## a-InGaZnO (In:Ga:Zn = 1:2:1), O atom (bonded to 3 Ga; 2.82 Å from the defect) at an O vacancy (charge 0; the missing O was bonded to 1 In and 3 Ga; nearest metals Ga at 1.4 Å, In at 2.0 Å, Ga at 2.3 Å, Ga at 2.6 Å and Ga at 3.5 Å)
HSE06 on r2SCAN geometries results
remark: such values missed their lab check; a learned potential made the glass
oxygen-17 quadrupolar coupling C_Q: 6.80 MHz

## amorphous gallium-zinc oxide (5:1 Ga:Zn), O atom (bonded to 2 Ga and 1 Zn at 1.81 to 1.95 Å), defect-free, quenched sample 3
LAK on r2SCAN geometries results
remark: such values missed their lab check; a learned potential made the glass
oxygen-17 quadrupolar coupling C_Q: 4.65 MHz

## amorphous indium-gallium oxide (2:1 In:Ga), O atom (bonded to 2 In and 1 Ga; 2.93 Å from the defect) at interstitial H (charge -1; as H on metal; nearest metals In at 1.9 Å, In at 2.3 Å, Ga at 3.0 Å, Ga at 3.1 Å and In at 3.2 Å)
LAK on r2SCAN geometries results
remark: such values missed their lab check; a learned potential made the glass; usually not the lowest form at this charge
oxygen-17 quadrupolar coupling C_Q: 5.50 MHz

## amorphous gallium-zinc oxide (2:1 Ga:Zn), O atom (bonded to 1 Ga and 2 Zn; 3.24 Å from the defect) at an O vacancy (charge 0; the missing O was bonded to 2 Ga and 1 Zn; nearest metals Ga at 1.5 Å, Ga at 1.7 Å, Zn at 2.6 Å, Zn at 3.2 Å and Ga at 3.6 Å)
LAK on r2SCAN geometries results
remark: such values missed their lab check; a learned potential made the glass
oxygen-17 quadrupolar coupling C_Q: 5.08 MHz

## amorphous indium-gallium oxide (1:2 In:Ga), O atom (bonded to 3 In and 1 Ga at 1.89 to 2.36 Å), defect-free, quenched sample 4
LAK on r2SCAN geometries results
remark: such values missed their lab check; a learned potential made the glass; the sign means little, as η is near 1
oxygen-17 quadrupolar coupling C_Q: 2.79 MHz

## a-InGaZnO (In:Ga:Zn = 1:4:1), O atom (bonded to 1 In, 1 Ga and 1 Zn at 1.83 to 2.00 Å), defect-free, quenched sample 7
r2SCAN with semicore states results
remark: such values missed their lab check; a learned potential made the glass
oxygen-17 quadrupolar coupling C_Q: 5.74 MHz

## amorphous indium-zinc oxide (5:1 In:Zn), O atom (bonded to 4 In at 2.18 to 2.38 Å), defect-free, quenched sample 6
r2SCAN with semicore states results
remark: such values missed their lab check; a learned potential made the glass
oxygen-17 quadrupolar coupling C_Q: -1.95 MHz

## amorphous indium-zinc oxide (2:1 In:Zn), O atom (bonded to 3 In and 1 Zn; 3.04 Å from the defect) at an O vacancy holding one H (charge +1; as H on metal; the missing O was bonded to 4 In and 1 Zn; nearest metals Zn at 2.1 Å, In at 2.3 Å, In at 2.3 Å, In at 2.5 Å and In at 2.7 Å)
HSE06 on r2SCAN geometries results
remark: such values missed their lab check; a learned potential made the glass; the sign means little, as η is near 1
oxygen-17 quadrupolar coupling C_Q: -0.74 MHz

## amorphous indium-gallium oxide (1:5 In:Ga), O atom (bonded to 2 In and 1 Ga; 3.79 Å from the defect) at interstitial H (charge -1; as H on metal; nearest metals Ga at 1.5 Å, Ga at 2.2 Å, Ga at 2.6 Å, Ga at 3.2 Å and Ga at 3.3 Å)
LAK on r2SCAN geometries results
remark: such values missed their lab check; a learned potential made the glass; usually not the lowest form at this charge; the sign means little, as η is near 1
oxygen-17 quadrupolar coupling C_Q: -3.72 MHz

## amorphous gallium-zinc oxide (1:1 Ga:Zn), O atom (bonded to 2 Ga and 2 Zn at 1.84 to 2.41 Å), defect-free, quenched sample 8
r2SCAN with semicore states results
remark: such values missed their lab check; a learned potential made the glass
oxygen-17 quadrupolar coupling C_Q: 4.60 MHz

## a-InGaZnO (In:Ga:Zn = 2:3:1), O atom (bonded to 1 In and 2 Ga at 1.80 to 2.10 Å), defect-free, quenched sample 6
r2SCAN with semicore states results
remark: such values missed their lab check; a learned potential made the glass
oxygen-17 quadrupolar coupling C_Q: 4.70 MHz

## amorphous indium-zinc oxide (1:2 In:Zn), O atom (bonded to 2 In and 3 Zn; 2.84 Å from the defect) at an O vacancy (charge +2; the missing O was bonded to 2 In and 2 Zn; nearest metals In at 2.4 Å, Zn at 2.5 Å, Zn at 2.7 Å, In at 2.8 Å and Zn at 2.9 Å)
LAK on r2SCAN geometries results
remark: such values missed their lab check; a learned potential made the glass; includes a lasting rearrangement of the glass
oxygen-17 quadrupolar coupling C_Q: 3.03 MHz

## InGaZnO4 (amorphous, low density, 4.75 g/cm³), O atom (bonded to 3 In; 3.33 Å from the defect) at an O vacancy holding one H (charge -1; as H on metal; the missing O was bonded to 2 In, 1 Ga and 1 Zn; nearest metals In at 1.7 Å, Ga at 2.0 Å, In at 2.4 Å, Zn at 2.7 Å and Zn at 3.4 Å)
DFT-r2SCAN results
remark: such values missed their lab check; a learned potential made the glass; it may ionize in a larger cell; metals trap two of the electrons, and in HSE06 such forms are almost never as stable as charge +1
oxygen-17 quadrupolar coupling C_Q: 5.47 MHz
EFG tensor asymmetry: 0.64

## a-InGaZnO (In:Ga:Zn = 1:3:6), O atom (bonded to 1 Ga and 3 Zn; 3.52 Å from the defect) at interstitial H (charge -1; as H on metal; nearest metals Zn at 1.7 Å, Ga at 1.7 Å, Zn at 2.5 Å, Zn at 2.9 Å and Zn at 3.1 Å)
DFT-r2SCAN results
remark: such values missed their lab check; a learned potential made the glass; usually not the lowest form at this charge; the sign means little, as η is near 1
oxygen-17 quadrupolar coupling C_Q: 2.25 MHz
EFG tensor asymmetry: 0.92